Calculated properties

[vdW-DF-C09] AuPd2Cr [P4/mmm, #123], neutral point defect Au_Pd, relative to the pure elements, supercell of 32 atoms (remark: doubtful: it includes the strain energy of another functional's geometry): formation energy = 0.07 eV
[LDA] SnNbY [P4/nmm, #129], neutral point defect V_Sn, relative to the pure elements, supercell of 24 atoms (remark: doubtful: it includes the strain energy of another functional's geometry): formation energy = 4.05 eV
[GAM] Ni2LaGeN [C2/c, #15], neutral point defect V_Ge, relative to the pure elements, supercell of 30 atoms (remark: doubtful: it includes the strain energy of another functional's geometry): formation energy = 2.38 eV
[r2SCAN] In2Al2NP3 [Pmm2], neutral In-on-Al antisite, 32-atom cell, from the pure elements: formation energy = 1.25 eV
[vdW-DF-C09] Ge2Sb4STe7 [Pm, #6], neutral point defect Ge_i, relative to the pure elements, supercell of 28 atoms (remark: doubtful: it includes the strain energy of another functional's geometry): formation energy = 1.71 eV
[r2SCAN+SOC] Au4Pd4Ba3 [I-42m, #121], neutral point defect H_i, relative to the pure elements, supercell of 33 atoms (remark: doubtful: it includes the strain energy of another functional's geometry): formation energy = -0.05 eV
[r2SCAN] AlNiCoRu [I-4m2, #119], neutral point defect Ni_Ru, relative to the pure elements, supercell of 32 atoms: formation energy = -0.12 eV
[MACE-MPA-0 (machine-learned potential)] PtBa4O6 [R-3c, #167], neutral point defect Ba_i, relative to the pure elements, supercell of 44 atoms: formation energy = 2.55 eV
[HSE06] SnSiGe2 [P-4m2], neutral Sn-on-Si antisite, 32-atom cell, from the pure elements (remark: doubtful: it includes the strain energy of another functional's geometry): formation energy = -0.01 eV
[optB88-vdW] InMg7 [Fm-3m, #225], neutral point defect V_In, supercell of 64 atoms, under magnesium-rich conditions (remark: doubtful): formation energy = 0.71 eV
[r2SCAN] AgPdPt2Sc4 [R-3m, #166], neutral point defect Pt_Pd, relative to the pure elements, supercell of 32 atoms: formation energy = -0.74 eV
[HSE06] Al6Ga2Co [P31m, #157], neutral point defect Al_Ga, relative to the pure elements, supercell of 54 atoms (remark: doubtful: it includes the strain energy of another functional's geometry): formation energy = 0.27 eV